{"formula": "initially bare monoclinic HfO2(-111), after adding 10.7 HF per nm²", "case": "one impact of a neutral 25 eV Ar atom, incident along the normal, aimed at a point 0.1 Å from the highest Hf atom, on a line that passes 1.08 Å from F 1.5 Å above the top and 1.79 Å from F 0.9 Å above the top, slab at 0 K", "xc": "r2SCAN molecular dynamics", "remark": "one trajectory, not a mean", "max. Ar depth relative to the highest host atom (positive below, negative above) [angstrom]": -1.68, "distance of closest approach between the projectile and any F atom [angstrom]": 1.72, "distance of closest approach between the projectile and any H atom [angstrom]": 3.16, "distance of closest approach between the projectile and any Hf atom [angstrom]": 1.78}
{"formula": "bare Mo(110)", "case": "one impact of a neutral 35 eV Ar atom, incident along the normal, aimed at a point 0.1 Å from the middle of the widest gap between the top atoms, on a line that passes 1.56 Å from Mo at the top and 1.72 Å from Mo at the top, slab at 0 K", "xc": "r2SCAN molecular dynamics", "remark": "one trajectory, not a mean", "max. Ar depth relative to the highest host atom (positive below, negative above) [angstrom]": 0.66, "distance of closest approach between the projectile and any Mo atom [angstrom]": 1.69, "energy of the most energetic Mo recoil in the target [eV]": 7.18}
{"formula": "GaN(0001) with 75% of a monolayer of Cl, counted per top Ga atom", "case": "one impact of a neutral 25 eV Ar atom, incident along the normal, on a line that passes 1.42 Å from Cl 1.8 Å above the top and 0.16 Å from Ga 0.1 Å below the top, slab at 0 K", "xc": "r2SCAN molecular dynamics", "remark": "one trajectory, not a mean", "max. Ar depth relative to the highest host atom (positive below, negative above) [angstrom]": -1.02, "distance of closest approach between the projectile and any Cl atom [angstrom]": 1.91, "distance of closest approach between the projectile and any Ga atom [angstrom]": 1.78, "distance of closest approach between the projectile and any N atom [angstrom]": 2.08, "energy of the most energetic N recoil in the target [eV]": 0.94, "energy of the most energetic Ga recoil in the target [eV]": 3.11}